Calculated properties

GaZn2Ni5 in I4/mmm was studied in DFT-r2SCAN, where its Ga 4p electron count per atom (filled states) equals 2.7 and its normalized first moment of the occupied Ga 4p projected density of states about EF equals -4.26 eV.
Within DFT-r2SCAN, low-temperature argyrodite GaAg9Se6 is found to have an Ag 4d electron count per atom (filled states) of 9.8, a band center ε_4d − E_VBM of occupied Ag states of -3.68 eV, a Ga 4s electron count per atom (filled states) of 1.0, a band center ε_4s − E_VBM of occupied Ga states of -7.55 eV, a Ga 4p electron count per atom (filled states) of 1.8 and a Se 4p electron count per atom (filled states) of 4.8.
Within DFT-r2SCAN, Au2Pd8Se in Imm2 is found to have a Pd 4d electron count per atom (filled states) of 9.3, a normalized first moment of the occupied Pd 4d projected density of states about EF of -2.39 eV, an Au 5d electron count per atom (filled states) of 9.7, a normalized first moment of the occupied Au 5d projected density of states about EF of -3.86 eV, a Se 4p electron count per atom (filled states) of 4.0 and a normalized first moment of the occupied Se 4p projected density of states about EF of -6.23 eV.
Within DFT-r2SCAN, Sn3Pd2Ba3 in Cmcm is found to have a Ba 5p electron count per atom (filled states) of 6.0, a normalized first moment of the occupied Ba 5p projected density of states about EF of -13.95 eV, a Pd 4d electron count per atom (filled states) of 9.5, a normalized first moment of the occupied Pd 4d projected density of states about EF of -2.89 eV, a Sn 5s electron count per atom (filled states) of 1.6 and a normalized first moment of the occupied Sn 5s projected density of states about EF of -7.04 eV.
Within DFT-r2SCAN, Na2USiO6 in I41/acd is found to have an O 2p electron count per atom (filled states) of 4.8 and a band center ε_2p − E_VBM of occupied O states of -2.32 eV.
Within r2SCAN+rVV10, SnCdMgCl6 in P-31c is found to have a Cd 4d electron count per atom (filled states) of 10, a band center ε_4d − E_VBM of occupied Cd states of -7.56 eV, a Sn 5s electron count per atom (filled states) of 2.0, a band center ε_5s − E_VBM of occupied Sn states of -4.43 eV, a Sn 5p electron count per atom (filled states) of 1.2 and a Cl 3p electron count per atom (filled states) of 5.6.
Within DFT-r2SCAN, Sc8Zn in I4/mmm is found to have a Sc 3d electron count per atom (filled states) of 1.9, a normalized first moment of the occupied Sc 3d projected density of states about EF of -0.87 eV, a Zn 3d electron count per atom (filled states) of 10 and a normalized first moment of the occupied Zn 3d projected density of states about EF of -6.71 eV.
Within r2SCAN+rVV10, C2H7NS in Cc is found to have a S 3p electron count per atom (filled states) of 4.6 and a band center ε_3p − E_VBM of occupied S states of -1.25 eV.
Within r2SCAN+rVV10, Tl3Mg2UTe6 in C2/m is found to have a Te 5s electron count per atom (filled states) of 1.7, a band center ε_5s − E_VBM of occupied Te states of -10.40 eV, a Te 5p electron count per atom (filled states) of 4.6 and a band center ε_5p − E_VBM of occupied Te states of -1.86 eV.
La2N2S in C2/c was studied in DFT-r2SCAN, where its La 5d electron count per atom (filled states) equals 1.5, its band center ε_5d − E_VBM of occupied La states equals -3.61 eV, its La 4f electron count per atom (filled states) equals 0.3, its band center ε_4f − E_VBM of occupied La states equals -2.31 eV, its N 2p electron count per atom (filled states) equals 3.5 and its band center ε_2p − E_VBM of occupied N states equals -4.51 eV.
C14H10N4O6 in P2_1/c was studied in r2SCAN+rVV10, where its C 2p electron count per atom (filled states) equals 2.6, its band center ε_2p − E_VBM of occupied C states equals -5.07 eV, its H 1s electron count per atom (filled states) equals 0.6, its band center ε_1s − E_VBM of occupied H states equals -6.46 eV, its O 2p electron count per atom (filled states) equals 4.5 and its band center ε_2p − E_VBM of occupied O states equals -3.55 eV.
Pt7Pd4Sb in C2/m was studied in DFT-r2SCAN, where its Sb 5p electron count per atom (filled states) equals 3.1 and its normalized first moment of the occupied Sb 5p projected density of states about EF equals -5.53 eV.
MnInCr2O6 in P1 was studied in r2SCAN+U, where its Cr 3d electron count per atom (filled states) equals 4.1, its band center ε_3d − E_VBM of occupied Cr states equals -2.53 eV, its O 2p electron count per atom (filled states) equals 5.0 and its band center ε_2p − E_VBM of occupied O states equals -3.75 eV.
Within r2SCAN+rVV10, BaPtAuBiSb in P21/m is found to have a Ba 5p electron count per atom (filled states) of 6.0, a normalized first moment of the occupied Ba 5p projected density of states about EF of -13.70 eV, a Pt 5d electron count per atom (filled states) of 9.1, a normalized first moment of the occupied Pt 5d projected density of states about EF of -3.34 eV, an Au 5d electron count per atom (filled states) of 9.7 and a normalized first moment of the occupied Au 5d projected density of states about EF of -4.62 eV.
Sn4Ir3 in R-3m was studied in DFT-r2SCAN, where its Ir 5d electron count per atom (filled states) equals 8.2, its normalized first moment of the occupied Ir 5d projected density of states about EF equals -2.64 eV, its Sn 5s electron count per atom (filled states) equals 1.4, its normalized first moment of the occupied Sn 5s projected density of states about EF equals -7.74 eV, its Sn 5p electron count per atom (filled states) equals 2.5 and its normalized first moment of the occupied Sn 5p projected density of states about EF equals -3.72 eV.
Co13La in Fm-3c was studied in DFT-r2SCAN, where its La 5d electron count per atom (filled states) equals 2.5, its normalized first moment of the occupied La 5d projected density of states about EF equals -2.78 eV, its La 4f electron count per atom (filled states) equals 0.2, its normalized first moment of the occupied La 4f projected density of states about EF equals -2.10 eV, its Co 3d electron count per atom (filled states) equals 7.8 and its normalized first moment of the occupied Co 3d projected density of states about EF equals -2.86 eV.
In2BiS4 in Imma was studied in r2SCAN+rVV10, where its Bi 6s electron count per atom (filled states) equals 2.0, its normalized first moment of the occupied Bi 6s projected density of states about EF equals -11.42 eV, its Bi 6p electron count per atom (filled states) equals 2.1, its In 5s electron count per atom (filled states) equals 1.1, its normalized first moment of the occupied In 5s projected density of states about EF equals -6.56 eV and its In 5p electron count per atom (filled states) equals 1.5.
Within DFT-r2SCAN, Zn2V in Cmcm is found to have a V 3d electron count per atom (filled states) of 4.2, a normalized first moment of the occupied V 3d projected density of states about EF of -1.55 eV, a Zn 3d electron count per atom (filled states) of 10 and a normalized first moment of the occupied Zn 3d projected density of states about EF of -7.67 eV.
Within DFT-r2SCAN, Pt12Co3V in P4/mmm is found to have a V 3d electron count per atom (filled states) of 3.7, a normalized first moment of the occupied V 3d projected density of states about EF of -2.29 eV, a Co 3d electron count per atom (filled states) of 7.5, a normalized first moment of the occupied Co 3d projected density of states about EF of -2.81 eV, a Pt 5d electron count per atom (filled states) of 9.0 and a normalized first moment of the occupied Pt 5d projected density of states about EF of -3.69 eV.
Within DFT-r2SCAN, Ga8Pt3Sr3 in C2/m is found to have a Pt 5d electron count per atom (filled states) of 9.0, a normalized first moment of the occupied Pt 5d projected density of states about EF of -3.54 eV, a Ga 4s electron count per atom (filled states) of 1.2, a normalized first moment of the occupied Ga 4s projected density of states about EF of -6.39 eV, a Ga 4p electron count per atom (filled states) of 2.2 and a normalized first moment of the occupied Ga 4p projected density of states about EF of -3.16 eV.
Mg6Sr4F19 in I23 was studied in DFT-r2SCAN, where its F 2p electron count per atom (filled states) equals 5.8 and its normalized first moment of the occupied F 2p projected density of states about EF equals -9.85 eV.
EuCe2RaO6 in Pmc2_1 was studied in DFT-r2SCAN, where its Eu 4f electron count per atom (filled states) equals 6.7, its normalized first moment of the occupied Eu 4f projected density of states about EF equals -0.32 eV, its O 2p electron count per atom (filled states) equals 4.8 and its normalized first moment of the occupied O 2p projected density of states about EF equals -3.83 eV.
Within r2SCAN+rVV10, C32H28N2O6S2 in P-1 is found to have a N 2p electron count per atom (filled states) of 3.1, a band center ε_2p − E_VBM of occupied N states of -5.92 eV, a S 3p electron count per atom (filled states) of 3.7 and a band center ε_3p − E_VBM of occupied S states of -4.08 eV.
Fe2Co in Cmcm was studied in DFT-r2SCAN, where its Fe 3d electron count per atom (filled states) equals 6.7, its normalized first moment of the occupied Fe 3d projected density of states about EF equals -2.92 eV, its Co 3d electron count per atom (filled states) equals 7.8 and its normalized first moment of the occupied Co 3d projected density of states about EF equals -2.79 eV.